First-principles data

## Ga₆PdGe₂ [P-62m]
DFT-r2SCAN results
palladium electric field gradient (Vzz): 3.65 ×10²¹ V/m²
ηQ(Pd): 0.00
unsigned quadrupole coupling constant (QCC) of Pd: 58.3 MHz
frequency of the uppermost Pd NQR line: 17.5 MHz
germanium electric field gradient (Vzz): 3.79 ×10²¹ V/m²
ηQ(Ge): 0.00

## RhFeCa₂O₆ [P-1]
r2SCAN+U results
rhodium electric field gradient (Vzz): 2.95 ×10²¹ V/m²
ηQ(Rh): 0.67

## TaGaO₄ [C2/m]
DFT-r2SCAN results
gallium electric field gradient (Vzz): 2.11 ×10²¹ V/m²
ηQ(Ga): 0.93
unsigned quadrupole coupling constant (QCC) of Ga: 8.74 MHz
frequency of the uppermost Ga NQR line: 4.96 MHz
tantalum electric field gradient (Vzz): 7.16 ×10²¹ V/m²
ηQ(Ta): 0.93

## ZrMgSc [P4/nmm]
DFT-r2SCAN results
scandium electric field gradient (Vzz): 0.03 ×10²¹ V/m²
magnesium electric field gradient (Vzz): -0.08 ×10²¹ V/m²
ηQ(Mg): 0.00
unsigned quadrupole coupling constant (QCC) of Mg: 0.390 MHz
frequency of the uppermost Mg NQR line: 0.117 MHz
zirconium electric field gradient (Vzz): 3.43 ×10²¹ V/m²

## ScU₃Sb₅ [P6₃/mcm]
r2SCAN+rVV10 results
scandium electric field gradient (Vzz): -0.63 ×10²¹ V/m²
ηQ(Sc): 0.00
unsigned quadrupole coupling constant (QCC) of Sc: 3.35 MHz
frequency of the uppermost Sc NQR line: 0.717 MHz

## KTl2In3F12 [R-3m]
DFT-r2SCAN results
potassium electric field gradient (Vzz): 2.04 ×10²¹ V/m²
ηQ(K): 0.00
unsigned quadrupole coupling constant (QCC) of K: 2.97 MHz
frequency of the uppermost K NQR line: 1.48 MHz
thallium electric field gradient (Vzz): -11.1 ×10²¹ V/m²
ηQ(Tl): 0.00

## GaZn₂Pt₃ [P-3m1]
DFT-r2SCAN results
zinc electric field gradient (Vzz): -0.20 ×10²¹ V/m²
ηQ(Zn): 0.00
unsigned quadrupole coupling constant (QCC) of Zn: 0.601 MHz
frequency of the uppermost Zn NQR line: 0.180 MHz
gallium electric field gradient (Vzz): 1.03 ×10²¹ V/m²
ηQ(Ga): 0.00

## Sc2AuC [P63/mmc]
DFT-r2SCAN results
scandium electric field gradient (Vzz): 2.04 ×10²¹ V/m²
ηQ(Sc): 0.00
unsigned quadrupole coupling constant (QCC) of Sc: 10.9 MHz
frequency of the uppermost Sc NQR line: 2.33 MHz
carbon electric field gradient (Vzz): 0.65 ×10²¹ V/m²
ηQ(C): 0.00

## LaZn2In2 [I4/mmm]
DFT-r2SCAN results
lanthanum electric field gradient (Vzz): 5.96 ×10²¹ V/m²
ηQ(La): 0.00
unsigned quadrupole coupling constant (QCC) of La: 29.7 MHz
frequency of the uppermost La NQR line: 6.36 MHz
zinc electric field gradient (Vzz): -1.63 ×10²¹ V/m²
ηQ(Zn): 0.00

## BiCoLa₄ [C2/c]
DFT-r2SCAN results
cobalt electric field gradient (Vzz): 11.3 ×10²¹ V/m²
ηQ(Co): 0.26
unsigned quadrupole coupling constant (QCC) of Co: 115 MHz
frequency of the uppermost Co NQR line: 24.4 MHz
bismuth electric field gradient (Vzz): -10.1 ×10²¹ V/m²
ηQ(Bi): 0.44

## Pd₄BaP₂ [Cmmm]
DFT-r2SCAN results
barium electric field gradient (Vzz): -10.1 ×10²¹ V/m²
ηQ(Ba): 0.09
unsigned quadrupole coupling constant (QCC) of Ba: 57.4 MHz
frequency of the uppermost Ba NQR line: 28.7 MHz
phosphorus electric field gradient (Vzz): -0.25 ×10²¹ V/m²
ηQ(P): 0.28

## In₂Mg₃Ba₂ [C2/m]
DFT-r2SCAN results
barium electric field gradient (Vzz): 9.52 ×10²¹ V/m²
ηQ(Ba): 0.53
unsigned quadrupole coupling constant (QCC) of Ba: 54.3 MHz
frequency of the uppermost Ba NQR line: 28.4 MHz
indium electric field gradient (Vzz): 7.34 ×10²¹ V/m²
ηQ(In): 0.17

## La2OSe2 [Ibam]
DFT-r2SCAN results
lanthanum electric field gradient (Vzz): 17.0 ×10²¹ V/m²
ηQ(La): 0.81
unsigned quadrupole coupling constant (QCC) of La: 84.8 MHz
frequency of the uppermost La NQR line: 16.9 MHz
oxygen electric field gradient (Vzz): 0.38 ×10²¹ V/m²
ηQ(O): 0.16

## Eu₂H₃Br [P-3m1]
DFT-r2SCAN results
europium electric field gradient (Vzz): 8.73 ×10²¹ V/m²
ηQ(Eu): 0.00
unsigned quadrupole coupling constant (QCC) of Eu: 191 MHz
frequency of the uppermost Eu NQR line: 57.2 MHz
bromine electric field gradient (Vzz): 3.45 ×10²¹ V/m²
ηQ(Br): 0.00

## ZnMn₂C [P6₃/mmc]
DFT-r2SCAN results
manganese electric field gradient (Vzz): 0.72 ×10²¹ V/m²
ηQ(Mn): 0.00
unsigned quadrupole coupling constant (QCC) of Mn: 5.73 MHz
frequency of the uppermost Mn NQR line: 1.72 MHz
zinc electric field gradient (Vzz): -6.79 ×10²¹ V/m²
ηQ(Zn): 0.00

## RuBa₂TlO₆ [C2/m]
DFT-r2SCAN results
thallium electric field gradient (Vzz): -2.10 ×10²¹ V/m²
ηQ(Tl): 0.85
barium electric field gradient (Vzz): -2.78 ×10²¹ V/m²
ηQ(Ba): 0.72
unsigned quadrupole coupling constant (QCC) of Ba: 15.8 MHz
frequency of the uppermost Ba NQR line: 8.57 MHz